Computed values

Calculations on NaAgPbSe2 [P2/c] with SevenNet-l3i5 (machine-learned potential) yield a cell volume per atom of 29 Å^3/atom.
With rMGGAC, we obtain for a Rb atom occupying a Na lattice site (Rb(Na)) in NaSeAsS [#9] (on 1 of 8 sublattice sites) a computed max. energy gap near E_F of 1.720 eV and a computed gap between the highest occupied and lowest unoccupied levels of 1.720 eV.
Calculations on a neutral S-on-Se antisite defect (S(Se)) (site 1 of 7) in ordered ZnS0.125Se0.875 [#160] (48-atom supercell, elemental reference states) with DFT (PBEsol) yield an E_f of -0.3 eV.
Calculations on CuMnBiSe3(100) [#11] (15.1 Å thick) with HSE06 hybrid DFT (remark: not the ground state) yield a VBM depth below vacuum of 4.8 eV.
With DFT-LDA, we obtain for Bi substituting for W (next to 1 S and 5 Se) in TaW3S3Se5 [P1] (1 in 6) a N(E) within ~0.4 eV of E_F of 0.455 states/eV per atom.
With r2SCAN meta-GGA, we obtain for Ti6CrIr5 [#65] a density ρ of 12.30 g cm⁻³, an average nearest-neighbour interatomic distance of 2.643 angstrom, a lattice constant a of 4.257 angstrom, a length of lattice vector b of 12.77 angstrom, a c-axis lattice parameter of 6.454 angstrom and an average distance between Ir and its 8 nearest neighbours of 2.680 angstrom.
With N12, we obtain for Sc2ZnGa(110) [#225] (4.7 Å thick) a computed energy gap of 0.0 eV.
Calculations on a neutral Si vacancy defect (Vac(Si)) (site 3 of 5) in SnSi5C4Ge2 [#6] (supercell size: 24 atoms) with r2SCAN meta-GGA yield a N(E) within ~0.4 eV of E_F of 0.122 states/eV per atom.